{"compound": "SiSeS", "space_group": "P2/m, #10", "method": "vdW-DF-C09", "volume per atom [Å3/atom]": 19.6}
{"compound": "CsZn4P2As", "space_group": "P4/mmm", "method": "DFT-PBEsol", "min. optical phonon freq. at Γ (imag. as negative) [1/cm]": -90.70}
{"compound": "SrCuTeF", "space_group": "P4/nmm, #129", "method": "DFT-r2SCAN", "direction-averaged optical dielectric constant": 6.031, "direction-averaged n(0)": 2.456}
{"compound": "TiMo3S4Te4", "space_group": "P3m1, #156", "system": "ε_[11-20] = -0.5%, uniaxial", "method": "HSE06+D3(BJ)", "DOS within ~0.4 eV of E_F [states/eV per atom]": 0.184, "E(ε) − E(0) [meV per atom]": 0.098, "uniaxial stress σ (positive in tension) [GPa]": -0.532}
{"compound": "InSc2Hf", "space_group": "P4/mmm, #123", "method": "DFT-r2SCAN", "formation energy from the elements [eV per atom]": -0.28}
{"compound": "Al3AsSb2", "space_group": "P3m1, #156", "system": "under biaxial strain of -2.4% in the (0001) plane", "method": "DFT-HSE06", "calculated electronic band gap [eV]": 1.23}
{"compound": "AlNbO4 (aluminum orthoniobate)", "space_group": "I-4m2, #119", "method": "DFT-PBEsol", "elastic Debye temperature θ_D [K]": 573.2}
{"compound": "Cr7Ge", "space_group": "Pm-3", "system": "+1% biaxial strain in the (001) plane", "method": "DFT-r2SCAN", "min. optical phonon freq. at Γ (imag. as negative) [1/cm]": 154.9}